Computed values

formula	case	theory	remark	result
the reaction Si3H8* → SiH3SiHSiH3* + H* on Si-terminated tetragonal MoSi2(112) precovered with 1.8 C6H6 per nm²	1.65 nm² cell	optB88-vdW//rev-vdW-DF2	the same calculation in rev-vdW-DF2 missed its lab check on clean surfaces' barriers; an adsorbed state may be short-lived	reverse activation barrier from the separately adsorbed products 1.47 eV
splitting of adsorbed H₂ into 2 adsorbed hydrogen atoms on the ruthenium (10-15) surface bearing 2.4 acetylacetonate groups per square nanometer	1.69 nm² cell, acac: acetylacetonate	RPBE//rev-vdW-DF2	the top lies below the separated reactants or products	reverse activation barrier from the separately adsorbed products 0.64 eV; transition-state energy relative to the gas-phase reactant -0.19 eV
splitting of adsorbed SiF₄ into adsorbed SiF₃ and one fluorine adatom on Si-terminated Mo₃Si(110) with silicon predeposited at an areal density of 14.8 atoms/nm²	1.35 nm² surface supercell	r2SCAN+rVV10//rev-vdW-DF2	the same calculation in rev-vdW-DF2 missed its lab check on clean surfaces' barriers; the surface itself rearranges; the layer rearranges into a higher form than its reference, and a lower one may exist; an adsorbed state may be short-lived; the layer has a lower arrangement that the search missed	reverse activation barrier from the separately adsorbed products 1.44 eV
surface reaction NiCl₂(ads) → NiCl(ads) + Cl(ads) on Ni/Si-terminated NiSi(111) initially covered with N(CH₃)₂ at 3.5 per nm²	1.16 nm² surface supercell	optB88-vdW//rev-vdW-DF2	the same calculation in rev-vdW-DF2 missed its lab check on clean surfaces' barriers; the layer rearranges into a higher form than its reference, and a lower one may exist	reverse activation barrier from the separately adsorbed products 1.33 eV; transition-state energy relative to the gas-phase reactant -2.87 eV; E_TS(covered) − E_TS(clean), both relative to the gas phase 0.95 eV
the reaction H2* → 2 H* on Rh(111) precovered with 4.0 CHC per nm²	1.01 nm² cell	optB88-vdW//rev-vdW-DF2	the same calculation in rev-vdW-DF2 missed its lab check on clean surfaces' barriers; the surface itself rearranges	reverse activation barrier from the separately adsorbed products 0.76 eV; transition-state energy relative to the gas-phase reactant -0.23 eV; E_TS(covered) − E_TS(clean), both relative to the gas phase 0.12 eV